First-principles data

MgScZnIn in F-43m, (110) surface, 7.2 Å film by DFT-LDA (remark: doubtful: it includes the strain energy of another functional's geometry) => surface energy 1.23 J/m²
(0001) Ni$_3$Nb surface in P6$_3$/mmc, d$_{slab}$ = 8.5 Å by r2SCAN+rVV10 => density of states within about 0.2 eV of the Fermi level 0.673 states/eV per atom
Sr2Sb in I4/mmm, (100) surface, 4.9 Å film by HSE06 hybrid DFT => calculated smallest direct gap 0.719 eV
(11-20) Zn$_3$S$_2$Te surface in P3m1, d$_{slab}$ = 4.0 Å by r2SCAN meta-GGA => surface energy 0.27 J/m²